Simulation summary

Mo2WGe6(010) in Immm, #71 (d_slab = 8.2 Å) was studied in r²SCAN, where its γ_surf equals 1.55 J/m².
A neutral missing S atom (site 2 of 3) in VBa2S4 in P21/m, #11 (28-atom cell, μ_i = μ_i(pure element)) was studied in PET-OMat-S (machine-learned potential), where its formation energy E_f equals 3.29 eV.